compound	space group	case	method	result
Mo	-	(001) in-plane biaxial strain of +1.5%, no out-of-plane cell relaxation	EAM (force field)	energy difference ΔE with respect to the unstrained lattice 13.14 meV/atom; average in-plane stress (tensile positive) 8.656 GPa
TiAsCl	P3m1	+3% isotropic strain within the (0001) plane	DFT-LDA	energy difference ΔE with respect to the unstrained lattice 13.28 meV/atom; average in-plane stress (tensile positive) 3.643 GPa
Pb3HfNb2O9	Cmmm	+2.4% isotropic strain within the (001) plane	SevenNet-0 (machine-learned potential)	energy difference ΔE with respect to the unstrained lattice 15.10 meV/atom; average in-plane stress (tensile positive) 6.749 GPa
ordered HfSnTe0.5S1.5Se2	-	isolated sheet, +1% equibiaxial in-plane strain	GGA-PBE	energy difference ΔE with respect to the unstrained lattice 1.297 meV/atom; mean in-plane stress (σ_xx + σ_yy)/2 (negative in compression) 0.538 N/m